Simulation summary

formula; space group; theory; calculated energy gap [eV]
Ag2Cl4Pd; P21/c, no. 14; HSE06; 2.0